With PBEsol+U, we obtain for the (100) surface of CrBO4 (space group I-4) (4.6 Å film) a surface energy σ of 0.56 J/m^2.
Calculations on the (100) surface of B3N2P (space group I-4m2) (8.3 Å film) with HSE (remark: doubtful: it includes the strain energy of another functional's geometry) yield a surface energy σ of 1.14 J/m^2.
With GGA-PBEsol, we obtain for the hexagonal Ni3N(11-20) surface (11.4 Å film) a surface energy σ of 2.14 J/m^2.
With MACE-MPA-0 (machine-learned potential), we obtain for the (100) surface of HfZrAg (space group I4mm) (4.8 Å film) a surface energy σ of 1.61 J/m^2.
With GGA-PBEsol, we obtain for the rhombohedral MgZn4S3Te2(11-20) surface (space group R3m) (8.0 Å film) a surface energy σ of 0.22 J/m^2.
Calculations on the hexagonal ZrFeSb(11-20) surface (space group P63mc) (4.3 Å film) with r²SCAN (remark: doubtful) yield a surface energy σ of 1.20 J/m^2.
With PET-OMAD-S (machine-learned potential), we obtain for the tetragonal Ta2Rh(101) surface (space group I4/mcm) (11.9 Å film) a surface energy σ of 2.46 J/m^2.
With GGA-PBEsol, we obtain for the monoclinic Sr3Cu2In4(110) surface (space group C2/m) (4.3 Å film) a surface energy σ of 0.74 J/m^2.
Calculations on the orthorhombic AgCu6(110) surface (space group Immm) (6.3 Å film) with HSE (remark: doubtful: it includes the strain energy of another functional's geometry) yield a surface energy σ of 1.15 J/m^2.
Calculations on the hexagonal Ti5Ru(10-10) surface (space group P63/mmc) (14.1 Å film) with GGA-PBEsol yield a surface energy σ of 1.82 J/m^2.
With MACE-MPA-0 (machine-learned potential), we obtain for the (101) surface of Zn2SiO4 (space group I-42m) (8.1 Å film) a surface energy σ of 0.64 J/m^2.
Calculations on the (11-20) surface of ScS (space group P63/mmc) (9.0 Å film) with r²SCAN yield a surface energy σ of 1.20 J/m^2.
Calculations on the (100) surface of BiInSe3 (space group Pnma) (9.8 Å film) with HISS (remark: doubtful: it includes the strain energy of another functional's geometry) yield a surface energy σ of 0.26 J/m^2.
Calculations on the tetragonal Sc2CuGa2(100) surface (space group P4/mbm) (6.4 Å film) with PET-OMat-S (machine-learned potential) yield a surface energy σ of 1.35 J/m^2.
Calculations on the tetragonal YIn6(100) surface (space group P4/nbm) (9.8 Å film) with PET-MAD-S 1.6 (machine-learned potential) yield a surface energy σ of 0.64 J/m^2.
With AM05, we obtain for the (001) surface of monoclinic wolframite-type CuWO4 (space group P2/c) (10.0 Å film) (remark: not the ground state; doubtful: it includes the strain energy of another functional's geometry) a surface energy σ of 0.89 J/m^2.